{"compound": "vacuum-separated HfO₂ (110) slab containing 8 cation planes and constructed from the non-centrosymmetric orthorhombic structure (space group Pca2_1)", "system": "polar axis [001], H₂O-covered surfaces (5 H₂O/36 Å² each)", "method": "PBEsol on r2SCAN+rVV10 geometries", "remark": "not checked against measurements; some molecules are loosely bound and turn easily; sensitive to the arrangement of H", "abs(E_vac(top face) − E_vac(bottom face)) [eV]": 0.21}
{"compound": "nonpolar o-phase (Pbcn) Hf₀.₅Zr₀.₅O₂ (111) film with 5 layers of metal ions and vacuum on both sides", "system": "indexed with a = 4.9 Å, b = 5.7 Å, c = 5.2 Å, alternating Hf/Zr layers, coverage of 4 H₂O per 48 Å² surface cell on each side", "method": "r2SCAN on r2SCAN+rVV10 geometries", "remark": "not checked against measurements; some molecules are loosely bound and turn easily; sensitive to the arrangement of H", "abs(E_vac(top face) − E_vac(bottom face)) [eV]": 0.75}
{"compound": "free-standing (110) slab of tetragonal (P42/nmc) ZrO₂ with 6 cation layers", "system": "indexing cell 3.6 Å × 3.6 Å × 5.2 Å, HF uptake of 1 per 26 Å² per side", "method": "LDA on r2SCAN+rVV10 geometries", "remark": "not checked against measurements; it may have no barrier to the lower form; sensitive to the arrangement of H; only metastable", "abs(E_vac(top face) − E_vac(bottom face)) [eV]": 0.01}